Calculated properties

When GdOCl in P4/nmm is calculated with r²SCAN+rVV10, the calculated minimum vertical gap between the valence and conduction bands is 4.43 eV.

When MgRa2TeO6 in R-3m, No. 166 is calculated with DFT (r2SCAN), the ΔH_f is -2.43 eV per atom.

We ran DFT (r2SCAN) on Y2Ir3Ga3 in Im-3m (no spin) and found that its ΔH_f is -0.71 eV per atom.

When Er2Ba3O6 in R-3c, No. 167 is calculated with DFT (r2SCAN), the ΔH_f is -3.31 eV per atom.

When Pt4Co5Lu in I4/mmm, No. 139 is calculated with DFT (r2SCAN), the volumetric mass density is 15.08 g/cc, the cohesion energy is 5.52 eV per atom and the electronic density of states at the Fermi level N(E_F) is 0.509 per eV per atom.

We ran DFT (r2SCAN) on BeV2P in Amm2, No. 38 (ISPIN = 1) and found that its volumetric mass density is 5.20 g/cc, its cohesion energy is 4.77 eV per atom and its electronic density of states at the Fermi level N(E_F) is 0.72 per eV per atom.

When BaKSb in P6_3/mmc, No. 194 is calculated with HSE06's gap, shifted by Allen-Heine-Cardona theory (PBEsol) and a learned potential's expansion (of a structure that only it relaxed), the calculated forbidden energy gap at a temperature of 300 K is 0.83 eV.

We ran r²SCAN+U on CrW2O6 in Cm and found that its volume is 11.0 Å³ per atom.

When C14 Mn2Hf is calculated with DFT (PBE), the B_0 is 183 GPa.

When In3Co2Ti3 in P-62m, No. 189 is calculated with DFT (r2SCAN), the maximum atomic magnetic moment μ_max is 1.27 μ_B, the μ_0M_s is 0.00 T and the spin polarization ratio at the Fermi energy (absolute value) is 0.0 %.

We ran DFT (r2SCAN) on Li2BaO(O2) in P4/mmm and found that its B_0 is 69 GPa.

We ran r²SCAN+U+rVV10 on MnLiF4 in P2_1/c, No. 14 and found that its calculated electronic band gap is 1.94 eV.

We ran r²SCAN+rVV10 on Au2Cs3Cl in Cmcm, No. 63 and found that its ΔH_f is -0.95 eV per atom.

We ran DFT (r2SCAN) on Au2USi in Cmcm, No. 63 and found that its ΔH_f is -0.39 eV per atom.

When AuBi2AgS4 in C2/c, No. 15 is calculated with r²SCAN+rVV10, the volume is 23.2 Å³ per atom.

When ZrHf2Te2S4 in P-3m1, No. 164 is calculated with r²SCAN+rVV10, the total magnetic moment per atom is 0.00 μB/atom.

When RhCr3S6 in P-1, No. 2 is calculated with DFT (PBE), the total magnetic moment per atom is 0.00 μB/atom.

When MnMg3S4 in Cmmm, No. 65 is calculated with DFT (r2SCAN), the volumetric mass density is 3.02 g/cc, the energy above the convex hull of competing phases is 19 meV atom⁻¹ and the cohesion energy is 4.04 eV per atom.

When Mn3Sr4O9 in I4mm, No. 107 is calculated with r²SCAN+U, the total magnetic moment per atom is 0.00 μB/atom.

We ran r²SCAN+U, with Eu²⁺ and U = 5 eV on InEu2NaS4 in I-42m, No. 121 and found that its position of the lowest unoccupied 4f level (r2SCAN+U) is 10.0 eV and its uppermost filled 4f level position calculated with r2SCAN + Hubbard U is -0.2 eV.

When Mn2Au2SnSb in P-4m2 is calculated with DFT (r2SCAN), the ΔH_f is -0.25 eV per atom.

We ran r²SCANh on Cu2Li4Se3 in P-3m1, No. 164 and found that its calculated electronic band gap is 2.30 eV.

We ran r²SCANh on LaCoO3 in Imma and found that its r2SCANh band gap is 1.87 eV. As measured, LaCoO3 (perovskite, R-3c) has a band gap of 0.5 eV (low-spin state, t2g to eg gap).

When Ni2ThB2 in C2/c, No. 15 (ISPIN = 1) is calculated with DFT (r2SCAN), the shear modulus G is 57 GPa and the E is 155 GPa.

We ran DFT (r2SCAN) on W2VNaO8 in P2, No. 3 and found that its volumetric mass density is 6.94 g/cc, its energy above the convex hull of competing phases is 20 meV atom⁻¹ and its cohesion energy is 6.09 eV per atom.

When Be4Rh3 in R-3m, No. 166 is calculated with DFT (r2SCAN), the total magnetic moment per atom is 0.00 μB/atom.

We ran DFT (PBE) on Mn3Fe2IrPt4 in P4/mmm and found that its maximum atomic magnetic moment μ_max is 3.65 μ_B, its μ_0M_s is 0.00 T, its spin polarization ratio at the Fermi energy (absolute value) is 0.0 % and its FM stabilisation energy against the most favourable competing order is -275 meV per magnetic atom.

When Ho3Pt4Si4 in Immm is calculated with DFT (PBE), the ΔH_f is -1.10 eV per atom.

We ran DFT (r2SCAN) on rorisite (CaClF) in P4/nmm, No. 129 and found that its ΔH_f is -3.52 eV per atom.

We ran hybrid DFT (HSE06) on NpRa2KO6 in I4/m, No. 87 and found that its calculated electronic band gap is 3.21 eV.

We ran DFT (r2SCAN) on PtIr2Ca2Si5 in Ibam, No. 72 (ISPIN = 1) and found that its volumetric mass density is 7.89 g/cc, its cohesion energy is 5.57 eV per atom and its electronic density of states at the Fermi level N(E_F) is 0.42 per eV per atom.

When Al4Ni4La8I3 in P-6m2, No. 187 is calculated with DFT (r2SCAN), the volume is 30.7 Å³ per atom.